monoclinic P2Te2S9 (Cc, monoclinic) was studied in r2SCAN+rVV10, where its electron effective mass me* at 2° from the (001) normal equals 1.6 mₑ, its electron m* at 2° relative to the a axis equals 2.3 mₑ and its electron effective mass me* along the b direction equals 12 mₑ.
Within r2SCAN, trigonal BaRhTaO6 (P312, trigonal) is found to have an effective mass of electrons in the (001) plane of 6.6 mₑ.
rhombohedral ordered Cd0.8Zn0.2S (R3m, rhombohedral) was studied in r2SCAN, where its effective mass of electrons in the (001) plane equals 0.17 mₑ and its c-axis electron effective mass equals 0.17 mₑ.
orthorhombic Sr3SnBr8 (C222, orthorhombic) was studied in r2SCAN+rVV10, where its c-axis electron effective mass equals 0.64 mₑ, its a-axis electron effective mass equals 1.4 mₑ and its electron effective mass me* along the b direction equals 20 mₑ.
monoclinic RbBa2PuO6 (P21/c, monoclinic) was studied in r2SCAN, where its electron m* at 8° relative to the a axis equals 25 mₑ and its electron effective mass me* along the b direction equals 32 mₑ.
triclinic C15H13NO5 (P1, triclinic) was studied in r2SCAN+rVV10, where its electron effective mass me* along the b direction equals 7.4 mₑ.
orthorhombic CuTa2O6 (Immm, orthorhombic) was studied in r2SCAN, where its a-axis electron effective mass equals 1.0 mₑ, its electron effective mass me* along the b direction equals 1.5 mₑ and its c-axis electron effective mass equals 3.2 mₑ.
Within r2SCAN+rVV10, C16H12NiO12 (P-1) is found to have a conduction-band effective mass at 20° from [1−10] of 1.6 mₑ and a conduction-band effective mass at 6° from [110] of 2.9 mₑ.
orthorhombic AgCrTiS4 (I212121, orthorhombic) was studied in r2SCAN, where its a-axis electron effective mass equals 0.36 mₑ, its electron effective mass me* along the b direction equals 0.45 mₑ and its c-axis electron effective mass equals 1.9 mₑ.
Within r2SCAN+rVV10, triclinic C29H35NO6 (P1, triclinic) is found to have an electron effective mass at 12° from the c axis of 13 mₑ, an effective mass of electrons at an angle of 13° to the normal of the (100) plane of 17 mₑ and an electron effective mass at 23° from the normal to the ac plane of 38 mₑ.
Within r2SCAN+U, monoclinic Cs2NaCrO4 (P21, monoclinic) is found to have an electron effective mass me* along the b direction of 13 mₑ, an effective mass of electrons at an angle of 3° to the normal of the (100) plane of 14 mₑ and an electron effective mass at 3° from the c axis of 22 mₑ.
monoclinic Ba4CePd3O12 (C2/m, monoclinic) was studied in r2SCAN, where its electron effective mass me* along the b direction equals 6.8 mₑ, its conduction-band effective mass at 10° from [10−1] equals 10 mₑ and its conduction-band effective mass at 6° from [101] equals 19 mₑ.
monoclinic SrLaZnRuO6 (Pc, monoclinic) was studied in r2SCAN, where its electron effective mass me* at 8° from the (001) normal equals 9.6 mₑ, its electron m* at 8° relative to the a axis equals 22 mₑ and its electron effective mass me* along the b direction equals 23 mₑ.
Within r2SCAN+rVV10, rhombohedral C6H12PON3 (R3m, rhombohedral) is found to have an effective mass of electrons in the (001) plane of 1.2 mₑ and a c-axis electron effective mass of 0.95 mₑ.
Within r2SCAN+rVV10, monoclinic ordered Mg0.5Cd0.5Se (Cm, monoclinic) is found to have an electron effective mass me* along the b direction of 0.17 mₑ, a c-axis electron effective mass of 0.18 mₑ and a conduction-band effective mass along the bc-plane normal of 0.19 mₑ.
Within r2SCAN, monoclinic KSbF5 (Cm, monoclinic) is found to have an a-axis electron effective mass of 1.3 mₑ, an electron effective mass me* along the b direction of 1.6 mₑ and a me* (⊥ ab) of 6.4 mₑ.
Within r2SCAN+rVV10, tetragonal Cs2CuAuI6 (I4/mmm, tetragonal) is found to have an effective mass of electrons in the (001) plane of 0.30 mₑ and a c-axis electron effective mass of 49 mₑ.
Within r2SCAN, Rb2SrPu2O7 (I4/mmm) is found to have an effective mass of electrons in the (001) plane of 5.1 mₑ.
monoclinic MgMn4O8 (Pc, monoclinic) was studied in r2SCAN+U, where its electron effective mass me* along the b direction equals 1.1 mₑ, its electron effective mass at 9° from the c axis equals 1.2 mₑ and its effective mass of electrons at an angle of 9° to the normal of the (100) plane equals 1.4 mₑ.
RbUTaO6 (Imma) was studied in r2SCAN, where its electron effective mass me* along the b direction equals 9.2 mₑ.
Within r2SCAN, Rb2Zn2O3 (C2/m) is found to have an electron effective mass me* at 14° from the (001) normal of 0.43 mₑ and a me* perpendicular to that axis of 0.30 mₑ.
C6H11N9O10 (P21) was studied in r2SCAN+rVV10, where its electron effective mass me* along the b direction equals 8.2 mₑ.
Within r2SCAN, triclinic PbCu(HF2)F4 (P-1, triclinic) is found to have a conduction-band effective mass at 13° from [01−1] of 0.85 mₑ, a conduction-band effective mass at 24° from [011] of 2.8 mₑ and an effective mass of electrons at an angle of 13° to the normal of the (100) plane of 16 mₑ.
Within r2SCAN+rVV10, triclinic C14H40Si6 (P-1, triclinic) is found to have a conduction-band effective mass at 15° from [1−1−1] of 0.52 mₑ, a conduction-band effective mass at 13° from [11−1] of 0.77 mₑ and a conduction-band effective mass at 6° from [111] of 0.96 mₑ.
orthorhombic Sr3FeN3 (Cmcm, orthorhombic) was studied in r2SCAN, where its electron effective mass me* along the b direction equals 1.4 mₑ and its a-axis electron effective mass equals 3.8 mₑ.
triclinic PdTeIBr (P-1, triclinic) was studied in r2SCAN+rVV10, where its conduction-band effective mass at 6° from [11−1] equals 0.27 mₑ, its conduction-band effective mass at 19° from [1−10] equals 0.60 mₑ and its conduction-band effective mass at 26° from [101] equals 1.1 mₑ.
Within r2SCAN, ThB4O8 (C2/c) is found to have a c-axis electron effective mass of 4.3 mₑ and an electron effective mass me* along the b direction of 5.4 mₑ.
monoclinic MnZrO4 (P2/c, monoclinic) was studied in r2SCAN+U, where its me* along [10−1] equals 1.2 mₑ, its conduction-band effective mass at 4° from [101] equals 2.3 mₑ and its electron effective mass me* along the b direction equals 5.2 mₑ.
Within r2SCAN+rVV10, monoclinic Cu5(NH3)4(CN)6 (P21/c, monoclinic) is found to have an electron effective mass me* along the b direction of 33 mₑ.
Within r2SCAN+rVV10, triclinic SeF (P1, triclinic) is found to have a conduction-band effective mass at 9° from [110] of 0.21 mₑ, a conduction-band effective mass at 9° from [1−10] of 0.74 mₑ and a me* (⊥ ab) of 27 mₑ.
trigonal RbInThCl6 (P-31c, trigonal) was studied in r2SCAN+rVV10, where its effective mass of electrons in the (001) plane equals 2.9 mₑ and its c-axis electron effective mass equals 0.86 mₑ.
Within r2SCAN, monoclinic Na3LiHf2O6 (C2/m, monoclinic) is found to have an electron effective mass me* along the b direction of 0.90 mₑ, an effective mass of electrons at an angle of 12° to the normal of the (100) plane of 1.1 mₑ and an electron effective mass at 12° from the c axis of 1.8 mₑ.